Calculations on the (11-20) surface of α-CTa2 (d_slab = 7.7 Å) with r2SCAN yield a density of states N(E) averaged over approximately EF ± 0.2 eV of 0.564 states/eV per atom.

With TASK, we obtain for LiRhS2 in P-3m1, No. 164 a calculated Eg^dir of 1.521 eV.

With HSE06, we obtain for the (11-20) surface of KMnVF6 in P312, No. 149 (d_slab = 5.5 Å) a largest local magnetic moment (spin contribution) of 4.208 μB.

Calculations on the (11-20) surface of Co3Pt3Ni in R3m, No. 160 (d_slab = 4.0 Å) with MACE-MPA-0 (machine-learned potential) yield a surface energy σ of 2.12 J m⁻².